We ran r²SCAN+rVV10 on the reaction F* + H* → HF(g) (recombinative desorption) at neighbouring atoms of two dimers in one row (Si-F and Si-H) on otherwise adsorbate-free Si(001)-(2×1) (2.36 nm² simulation cell) and found that its zero-point correction to the activation barrier is -0.07 eV and its zero-point correction to the reaction energy (to the separated products) is -0.05 eV.

We ran r²SCAN + SOC + Boltzmann transport with a constant mean free path on Y3Pt2Ga9 (Immm) (crystal structure from r²SCAN, cell edges a, b, c in order of increasing length) (remark: the same calculation in r2SCAN missed its lab check; a component's sign depends on the scattering that is assumed; so anisotropic that a polycrystal's value can lie far from the mean) and found that its ordinary weak-field Hall coefficient at 295 K (negative if electron-like) (field along a) is 4.28 ×10⁻¹⁰ m³/C, its ordinary weak-field Hall coefficient at 295 K (negative if electron-like) (field along b) is 1.71 ×10⁻¹⁰ m³/C, its ordinary weak-field Hall coefficient at 295 K (negative if electron-like) (field along c) is -0.805 ×10⁻¹⁰ m³/C and its ordinary weak-field Hall coefficient at 295 K (negative if electron-like) (averaged over directions) is 1.73 ×10⁻¹⁰ m³/C.

We ran transition-state theory on optB88-vdW//r²SCAN+rVV10 on the reaction Ru(tmm)(CO)3 → C7H5O3Ru* + H* (by C-H scission; Ru(tmm)(CO)3 = tricarbonyl(trimethylenemethane)ruthenium) at a full inhibitor layer of aniline (bound by aniline → aniline*; 1.8 per nm²) on bare Pt(111) (1.67 nm² cell, gas at 10 Pa) (remark: not checked against measurements; from a constrained structure, not a true saddle; no path to this product was searched; the inhibitors move aside, over an unknown barrier; the top may be a constrained point on the way into the layer; with estimated vibrations) and found that its log10 of the net rate per site in s⁻¹, ignoring competing reactions (150 °C) is -2.8, its log10 of the net rate per site in s⁻¹, ignoring competing reactions (250 °C) is -2.6 and its log10 of the net rate per site in s⁻¹, ignoring competing reactions (350 °C) is -2.4.

When CrO2Cl2 adsorbed on α-cristobalite SiO2(101) with 4.9 single silanols per nm² (coverage 0.61 per nm², intact) is calculated with r²SCAN+rVV10, the deformation energy of the surface is 0.03 eV, the deformation energy of the adsorbate is 0.00 eV, the interaction energy of the deformed adsorbate and surface is -0.49 eV, the nonlocal dispersion term of the adsorption energy is -0.26 eV, the zero-point energy change on adsorption is 0.01 eV and the highest harmonic wavenumber of the adsorbate is 1094 cm-1.

When gaseous RuCl2Br⁺ (cation of: bromodichlororuthenium) is calculated with ωB97M-V//ωB97X-D3(BJ) (remark: a ground state's spin is unsure), the ground-state spin multiplicity is 3.

When a neutral Cl atom interacting with a neutral Rb atom in vacuum (lowest-lying state found, central collision (b = 0), energy in the centre-of-mass frame) is calculated with scalar-relativistic r²SCAN (remark: not checked against measurements), the distance of closest approach (at 1 eV) is 1.942 Å, the distance of closest approach (at 3 eV) is 1.857 Å, the distance of closest approach (at 10 eV) is 1.663 Å, the distance of closest approach (at 30 eV) is 1.381 Å, the distance of closest approach (at 100 eV) is 1.063 Å and the distance of closest approach (at 300 eV) is 0.788 Å.

We ran ωB97M-V//PBE0-D3(BJ) on the gas-phase reaction Ga(iPr-amd) + H2O → Ga(OH) + HiPr-amd (iPr-amd: N,N'-diisopropylacetamidinato) (remark: not checked against measurements) and found that its reaction enthalpy at 298 K is -11.1 kJ/mol, its Gibbs energy of reaction at 298 K and 1 bar is -15 kJ/mol, its Gibbs energy of reaction at 500 K and 1 bar is -19 kJ/mol and its Gibbs energy of reaction at 700 K and 1 bar is -24 kJ/mol.

When one Bi atom replacing one Si atom at the (5,3)-type triple Shockley SF on (0001) in silicon carbide (SiC) (P63mc) (4H host, Zhdanov sequence running toward the Si-terminated surface, +1 charge state, energy zero at its bulk hexagonal site on the polar SF's lower-energy side) is calculated with r²SCAN (VASP) (remark: not checked against measurements; uncertain by about 0.01 eV from the potential step across the fault), the site energy (0.9 Å from the fault's middle towards the anion face, in cubic stacking) is 0.209 eV, the site energy (1.6 Å from the fault's middle towards the cation face, in hexagonal stacking) is 0.191 eV, the site energy (3.5 Å from the fault's middle towards the anion face, in cubic stacking) is 0.133 eV, the site energy (4.1 Å from the fault's middle towards the cation face, in cubic stacking) is 0.266 eV and the site energy (13.5 Å from the fault's middle towards the anion face, in cubic stacking) is 0.086 eV.

When ScPd (Pm-3m) (r2SCAN structure) is calculated with r²SCAN + SOC, the product ρλ of resistivity and mean free path (constant mean free path) is 7.93 ×10⁻¹⁶ Ω m².

When Al/Sc-terminated Al3Sc(111) with adsorbed ScI3 is calculated with r²SCAN+rVV10//rev-vdW-DF2 (remark: the same calculation in rev-vdW-DF2 missed its lab check on binding energies), the harmonic free energy of adsorption at 10 Pa (200 °C) is -2.30 eV, the harmonic free energy of adsorption at 10 Pa (300 °C) is -2.02 eV and the harmonic free energy of adsorption at 10 Pa (400 °C) is -1.75 eV.

When the reaction Hf* + Hacnac(g) → Hf(acnac)* + H* (on O) (acnac = 4-iminopent-2-en-2-olate) at a top Hf atom (originally bonded to 5 O) on clean amorphous HfO2 surface (in-plane supercell area: 1.19 nm2) is calculated with ωB97M-V//r²SCAN+rVV10 (remark: not checked against measurements; one patch of a glass that a learned potential made), the reaction energy of the ligand's uptake is -3.18 eV.

We ran optB88-vdW//rev-vdW-DF2 on SiHF3(ads) → SiHF2(ads) + F(ads) on the Mo(111) surface (remark: not checked against measurements) and found that its reaction energy (each species adsorbed separately) is -1.63 eV.

We ran ωB97M-V//ωB97X-D3(BJ) on gaseous GeH2Et (name: ethyldihydridogermanium) and found that its change in the cation's energy on relaxing from the neutral's geometry is -0.82 eV and its change in the anion's energy on relaxing from the neutral's geometry is -0.60 eV.

We ran PBEsol ΔSCF on r²SCAN geometries on the nitrogen-tin pair (N_O–Sn_Ga) in IGZO (InGaZnO4) (P2/m) (Ga and Zn ordered in rows, charge 0, on the O site with 2 Ga at 1.88 to 2.15 Å and 2 Zn at 1.97 Å, atom: Sn with 4 O at 1.99 to 2.05 Å and 1 N at 2.06 Å, part of the defect) (remark: such values missed their lab check, which had only other elements) and found that its core-level Sn 3d binding-energy shift (relative to Sn on Ga's site at charge +1) is -0.93 eV.

When H2O adsorbed on hydroxylated monoclinic ZrO2(-111), with 2.3 terminal OH, 2.3 bridging OH and 2.3 H2O per nm² (non-dissociative adsorption, θ = 0.75 nm⁻²) is calculated with r²SCAN+rVV10, the net Bader charge on the adsorbate is 0.01 e and the vacuum level shift on adsorption is -0.15 eV.

We ran optB88-vdW//r²SCAN+rVV10 on the reaction O-H* + Hf(NO3)4 → O-Hf(NO3)3* + HNO3 on H/O/TiN(111) with a full O layer on the next-layer N sites and an H:O ratio of 1:3, H sitting on O (0.93 nm² periodic slab model) (remark: r2SCAN+rVV10 missed its lab check on barriers; a lower path may exist; includes a rearrangement of the surface) and found that its activation barrier (from the adsorbed state) is 1.31 eV.